Computed values

trigonal C6 Ta3 Ti2 W1 in #164 (uniaxial strain ε = +1% along [11$\bar{2}$0]) was studied in DFT-HSE06, where its DOS near E$_F$ (about ±0.4 eV) equals 0.261 states/eV per atom, its strain-induced change in total energy equals 1.762 meV/atom and its axial stress under uniaxial loading (tensile positive) equals 5.303 GPa. Within MACE-MPA-0 (machine-learned potential), orthorhombic Cr1 Cu1 Ga2 Ir2 Ti2 in #42 is found to have a volume per atom of 14.1 Å3/atom. tetragonal Ga1 In1 Sb2 in #115 was studied in DFT-r2SCAN, where its volume per atom equals 25.9 Å3/atom. Within DFT-HSE06, tetragonal As1 In2 P1 in #115 is found to have a calculated electronic band gap of 0.64 eV. rhombohedral Co2 Fe5 Pt1 in #160 ((0001) plane strained biaxially by +4.5%, remaining dimensions unchanged) was studied in CHGNet 0.3.0 (machine-learned potential), where its strain-induced change in total energy equals 44.75 meV/atom and its mean in-plane stress (negative in compression) equals 12.96 GPa. Within TASK, Zn2HgS2Te in Cm is found to have a hole conductivity effective mass (directional harmonic mean) of 0.307 m0. AlBrI2 in P-1 was studied in SCAN0, where its calculated electronic band gap equals 5.21 eV. Within DFT-HSE06, MgCdMn4S2Se4 in P1 (on the lattice of MgCdZn4S2Se4) is found to have a highest spin moment of any atom of 4.422 Bohr magnetons. Within DFT-PBEsol, K2ScInO4 in P-6m2 (+1% biaxial strain in the (0001) plane) is found to have a strain-induced change in total energy of 1.956 meV/atom and a mean in-plane stress (negative in compression) of 2.467 GPa. Within MS-B86bl, cubic Cr1 Cs2 F6 Rb1 in #225 is found to have a highest spin moment of any atom of 2.868 Bohr magnetons. monoclinic Hg1 Mg1 Se4 Sn2 in #10 was studied in PET-OMat-S (machine-learned potential), where its volume per atom equals 25.4 Å3/atom. Within rev-vdW-DF2, rhombohedral Pb3 Te4 in #166 is found to have a volume per atom of 34.3 Å3/atom.